formula, system, theory, remark, energy change on moving the solute from a substitutional site in bulk W to the free-surface site where cleavage leaves it [eV]
Ti-doped Σ5 (210)[001] symmetric tilt grain boundary of bcc W, one solute atom per 0.90 nm², r²SCAN, not checked against measurements, -0.25